| formula | system | method | remark | enthalpy of mixing from the two-dimensional end members As2Sb2SeTe5 and As2Sb2SeS5 of the same structure type [meV/atom] |
|---|---|---|---|---|
| As2Sb2SeTe2S3 | sheet | revPBE | doubtful: it includes the strain energy of another functional's geometry | 42.48 |